r2SCAN run on rock-salt InSe, In-site Li (Li_In), 1 in 16 finished: unit-cell edge length a = 5.825 angstrom, average distance from the dopant site to its 6 nearest neighbors = 2.854 angstrom, change in cell volume per atom = -2.017 %
r2SCAN run on Mo3Ti5N4 (Pmm2) finished: unit-cell edge length a = 4.150 angstrom, unit-cell parameter b = 4.272 angstrom, unit-cell parameter c = 8.293 angstrom
r2SCAN run on GeSiC3 (Cm) finished: unit-cell edge length a = 10.36 angstrom, unit-cell parameter b = 2.867 angstrom, unit-cell parameter c = 7.649 angstrom
r2SCAN run on GaIr2Ca3 (R-3c) finished: unit-cell edge length a = 8.383 angstrom, unit-cell parameter c = 14.55 angstrom